DFT results

Formula & Space group & Theory & Electronic mean free path ℓ at room temperature calculated with r²SCAN [nm] \\
\hline
Y4ZrIr2 & C2/c & phonons alone in r²SCAN, at 300 K & 1.4 \\
V2CH2 & P-3m1 & phonons alone in r²SCAN, at 300 K & 5.5 \\
Ag1 Bi1 Li2 Nd1 & P4/nmm & phonons alone in r²SCAN, at 300 K & 6.0 \\
Zr3C2N & P-3m1 & phonons alone in r²SCAN, at 300 K & 14.0 \\
C2 Ni1 Sm1 & Amm2 & phonons alone in r²SCAN, at 300 K & 3.8 \\
HfZn & Pm-3m & phonons alone in r²SCAN, at 300 K & 16.9 \\
B2 C2 Tb1 & P4/mbm & phonons alone in r²SCAN, at 300 K & 10.2 \\
Mg1 N4 Zr3 & Pm$\bar{3}$m & phonons alone in r²SCAN, at 300 K & 8.1 \\
Nd2B5C3 & Amm2 & phonons alone in r²SCAN, at 300 K & 15.3 \\
Ag2 C1 Ti1 & I4/mmm & phonons alone in r²SCAN, at 300 K & 19.2 \\
Au2 Ca1 Na2 & P4$_{2}$/mnm & phonons alone in r²SCAN, at 300 K & 11.4 \\
Os4 Re1 Zr5 & R$\bar{3}$m & phonons alone in r²SCAN, at 300 K & 54.3 \\
Al8 Ni6 Si1 Tb2 Zn1 & Cmmm & phonons alone in r²SCAN, at 300 K & 13.7 \\
Dy1 Ga1 Te1 & P$\bar{3}$m1 & phonons alone in r²SCAN, at 300 K & 6.8 \\
FeB2 & Pmmn & phonons alone in r²SCAN, at 300 K & 7.2 \\
Co1 Fe1 Si2 Th1 & I$\bar{4}$m2 & phonons alone in r²SCAN, at 300 K & 11.9 \\
ordered Hf$_{0.5}$Ti$_{0.5}$C & R$\bar{3}$m & phonons alone in r²SCAN, at 300 K & 20.9 \\
Cu3 Lu4 Sn4 Zn1 & P3m1 & phonons alone in r²SCAN, at 300 K & 10.8 \\
Ca2N & R-3m & phonons alone in r²SCAN, at 300 K & 34.1 \\
Sc3 Se2 Si1 & C2/m & phonons alone in r²SCAN, at 300 K & 10.3 \\
H1 V2 & C222 & phonons alone in r²SCAN, at 300 K & 5.3 \\
Ti2Nb2C3Cl2 & P-3m1 & phonons alone in r²SCAN, at 300 K & 2.4 \\
B2 MgAg & Pm-3m & phonons alone in r²SCAN, at 300 K & 26.0 \\
Ni1 Si2 Yb1 & Cmcm & phonons alone in r²SCAN, at 300 K & 6.3 \\
Ga1 Ni3 Te2 & R3m & phonons alone in r²SCAN, at 300 K & 7.2 \\
Ca1 Li2 O1 & P4/nmm & phonons alone in r²SCAN, at 300 K & 9.9 \\
B2 C1 Zr2 & R$\bar{3}$m & phonons alone in r²SCAN, at 300 K & 35.7 \\
Mg6 Pd3 Sn1 & P$\bar{3}$m1 & phonons alone in r²SCAN, at 300 K & 13.7 \\
N4 Rh1 Sc6 & I4/mmm & phonons alone in r²SCAN, at 300 K & 17.9 \\
KCaAu10 & Pmmm & phonons alone in r²SCAN, at 300 K & 11.4 \\
Au2 Lu3 Pt1 Sn3 & Imm2 & phonons alone in r²SCAN, at 300 K & 13.6 \\
Dy2 Ni2 Sn1 & P4/mbm & phonons alone in r²SCAN, at 300 K & 5.5 \\